compound, case, theory, remark, result
"SiMe2(NMe2)2 adsorbed on fluorinated α-Al2O3(0001), with 15.3 bridging F per nm²", "coverage 0.73 per nm², intact", RPBE-D3//r²SCAN+rVV10, not checked against measurements, adsorption energy (negative if bound) -0.48 eV
chd adsorbed on Mo/N-terminated β-Mo2N(001), "chd: 1,3-cyclohexadiene", r²SCAN+rVV10//rev-vdW-DF2, the same calculation in rev-vdW-DF2 missed its lab check, adsorption energy (negative if bound) -3.02 eV; formation energy (against CH4(g) and H2(g)) 4.38 eV
CrCp2 adsorbed on α-cristobalite SiO2(101) with 4.9 single silanols per nm², "coverage 0.61 per nm², intact", ωB97M-V//r²SCAN+rVV10, the same calculation in r2SCAN+rVV10 missed its lab check, adsorption energy (negative if bound) -0.78 eV
NEt3 adsorbed on bare Ru(0001), "coverage 0.99 per nm², intact", r²SCAN+rVV10, this method missed its lab check, adsorption energy (negative if bound) -1.55 eV
"EtOH adsorbed on fluorinated wurtzite ZnO(10-10), with 11.9 F per nm²", "coverage 0.75 per nm², intact", RPBE-D3//r²SCAN+rVV10, "not checked against measurements; the surface is metastable, as it has a lower form", adsorption energy (negative if bound) -0.89 eV
CH3 adsorbed on Al/Ni-terminated NiAl(110) precovered with 12.8 Al per nm², 0.94 nm² cell, r²SCAN+rVV10//rev-vdW-DF2, the same calculation in rev-vdW-DF2 missed its lab check on clean surfaces; the surface itself rearranges, adsorption energy (negative if bound) -2.13 eV; change in adsorption energy from the clean surface (positive if weaker) -0.44 eV
EtI adsorbed on β-Si3N4(0001) with 6.0 F and 6.0 NH per nm², "coverage 0.67 per nm², intact", r²SCAN+rVV10, not checked against measurements, adsorption energy (negative if bound) -0.45 eV
"aniline adsorbed on GaN(0001), with OH on three in four of the top Ga atoms and H2O on the rest", "coverage 0.95 per nm², intact", r²SCAN+rVV10, "not checked against measurements; the slab has an unscreened polarization field; the surface is metastable, as it has a lower form; at best metastable, as a reacted form is lower in r2SCAN+rVV10", adsorption energy (negative if bound) -0.74 eV
H2O on Si(111) terminated by one H atom per surface Si atom, "coverage 0.87 per nm², intact", ωB97M-V//r²SCAN+rVV10, not checked against measurements, adsorption energy (negative if bound) -0.11 eV
InMe3 adsorbed on bare monoclinic HfO2(-111), "coverage 0.76 per nm², intact", rev-vdW-DF2//r²SCAN+rVV10, not checked against measurements, adsorption energy (negative if bound) -1.16 eV
H2O on Si-terminated CoSi2(111) with 10.8 O atoms per nm² preadsorbed, 1.12 nm² cell, rev-vdW-DF2, this method missed its lab check on clean surfaces; the surface itself rearranges; the layer rearranges into a lower form than its reference; the layer has a lower arrangement that the search missed; may include a further rebuilding of the surface, adsorption energy (negative if bound) -0.79 eV; change in adsorption energy from the clean surface (positive if weaker) -0.45 eV
Mo(PhEt)2 adsorbed on Mo(110) precovered with 4.6 O per nm², "1.75 nm² cell, PhEt: ethylbenzene", rev-vdW-DF2, this method missed its lab check on clean surfaces, adsorption energy (negative if bound) -1.86 eV; change in adsorption energy from the clean surface (positive if weaker) 0.34 eV
"BCl3 on (2×1) Si0.5Ge0.5(100) with the dimer dangling bonds saturated by hydrogen, one H per dimer atom", "coverage 0.82 per nm², intact", RPBE-D3//r²SCAN+rVV10, not checked against measurements; one random arrangement of the alloy, adsorption energy (negative if bound) -0.28 eV
"SiClI3(ads) on Si-terminated TiSi2(111), C54 phase", -, RPBE//rev-vdW-DF2, the same calculation in rev-vdW-DF2 missed its lab check, "adsorption energy (negative if bound) 0.40 eV; formation energy (against HCl(g), SiH4(g), HI(g) and H2(g)) -2.00 eV"
"HfCp2Cl2 adsorbed on 4H-SiC(0001), with one OH on each top Si atom", "coverage 1.02 per nm², intact", r²SCAN+rVV10, not checked against measurements; an idealized termination, adsorption energy (negative if bound) -0.71 eV
Ta(NtBu)(NEt2)3 adsorbed on bare monoclinic ZrO2(-111), "coverage 0.56 per nm², intact", HSE06-D3//r²SCAN+rVV10, "not checked against measurements; at best metastable, as a reacted form is lower in r2SCAN+rVV10", adsorption energy (negative if bound) -3.29 eV